{"compound": "GeS₂", "space_group": "Fdd2", "system": "(010) slab, 20.7 Å thick film", "method": "PBEsol+D3(BJ)", "E_vac − E_VBM [eV]": 6.20}
{"compound": "Y₄ScAs₅", "space_group": "I4/m", "system": "(001) slab, 8.5 Å thick film", "method": "r²SCAN+SOC", "remark": "doubtful: the gap is so narrow that the bands may be crossed or inverted", "calculated band-gap energy [eV]": 0.13}
{"compound": "ScZrFeSi₂", "space_group": "C2/m", "method": "DFT-LDA", "density of states within about 0.4 eV of the Fermi energy [states/eV per atom]": 0.696}
{"compound": "Zr₃FeCu", "space_group": "C2/m", "system": "(110) slab, 9.1 Å thick film", "method": "DFT (PBEsol)", "calculated band-gap energy [eV]": 0.00}
{"compound": "tusionite (MnB₂SnO₆)", "system": "neutral H at an interstitial site, 40 atoms/cell", "method": "PBEsol+DMFT", "maximum long-time d-shell magnetic moment in the paramagnetic phase [Bohr magnetons]": 4.863, "largest instantaneous d-shell magnetic moment [Bohr magnetons]": 4.876}
{"compound": "InGa3Se4", "space_group": "Cm", "system": "sheet, 2 layers", "method": "HSE06+D3", "cleaving energy [J m⁻²]": 0.19}
{"compound": "Rb₄Ag₂PAs", "space_group": "Amm2", "method": "HLE16", "electron effective mass [m₀]": 0.36}
{"compound": "orthorhombic perovskite YGaO₃", "system": "(100) slab, 11.1 Å thick film", "method": "HSE06 hybrid DFT", "E_surf [J m⁻²]": 1.29}
{"compound": "Ni5Cu", "space_group": "P4/mmm", "system": "(101) surface, 9.6 Å film", "method": "DFT (PBEsol)", "E_surf [J m⁻²]": 2.54}
{"compound": "Ta₂WMoO₁₁", "space_group": "R3m", "system": "2D sheet, 2-layer-thick film", "method": "optB88-vdW", "electron effective mass [m₀]": 0.59}
{"compound": "MgLa₂Y", "space_group": "P4mm", "system": "(110) slab, 10.4 Å thick film", "method": "r²SCAN+D3(BJ)", "E_surf [J m⁻²]": 0.98}
{"compound": "Ca₂GeP₂", "space_group": "Cmc2₁", "system": "(100) slab, 5.7 Å thick film", "method": "mTASK", "calculated band-gap energy [eV]": 0.00}